{"formula": "V_OH defect (one H inside an O vacancy) in a-In-Hf-Zn-O with In:Hf:Zn = 3:1:2", "case": "In–H–In bridge in charge state +1, bonds of 1.83 and 2.09 Å, min. H···O separation 2.71 Å", "xc": "DFT-r2SCAN", "remark": "a learned potential made the glass; this method's wavenumbers just missed their lab check", "ω_max of H (harmonic) [1/cm]": 1494, "H Bader charge [e]": -0.47}
{"formula": "HfSiO4", "sg": "I41/amd, No. 141", "case": "antimony at the hafnium position (SbHf), spin-polarized, total moment 0 μB at charge state -3 and 1 μB at charge state -4", "xc": "DFT-r2SCAN", "remark": "one charge is never the lowest (negative U); such values missed their lab check", "reorganisation energy λ for q = -3, starting at the q = -4 equilibrium geometry [eV]": 1.40, "Huang–Rhys factor S for relaxation in charge state -3 from the geometry of charge state -4": 45, "effective phonon frequency ħΩ for charge state -3 in the -3/-4 configuration coordinate diagram [meV]": 26, "effective phonon frequency ħΩ for charge state -4 in the -3/-4 configuration coordinate diagram [meV]": 25, "0 K emission peak width (FWHM) for capture of a VBM hole by the -4 charge state [eV]": 0.56}
{"formula": "bare GaN(10-10) surface", "case": "surface N atom (bonded to H and 3 Ga; level with the adsorbate-free surface's top heavy atom) beside reacted hexafluoroacetylacetone (enol) (split into C5HF6O2 (on Ga and N) and H (on N)), adsorbed at an areal density of 1.01/nm²", "xc": "r2SCAN ΔSCF on r2SCAN+rVV10 geometries", "remark": "its lab check passed, but had no case like this; other products may be lower", "N 1s binding energy (referenced to the vacuum level of the adsorbate-free surface, calibrated to one measured line) [eV]": 403.05, "EB(N 1s) − EB(substrate N 1s) [eV]": 1.26, "N 1s CLS in the initial-state approximation, relative to the substrate peak [eV]": 0.63, "relaxation contribution to the N 1s chemical shift with respect to the substrate peak [eV]": 0.63}
{"formula": "Al/Ta co-substituted Pca2₁ ZrO2 (Al on 6.25% of cation sites, Ta on 6.25% of cation sites)", "case": "epitaxially strained to the (001) plane of the polar phase at 0% biaxial strain, in its own lowest-energy orientation, single Zr28Al2Ta2O64 SQS", "xc": "DFT (LDA)", "remark": "not checked against measurements", "film energy relative to the polar orthorhombic phase (Pca2_1) film [meV per formula unit]": 0.0}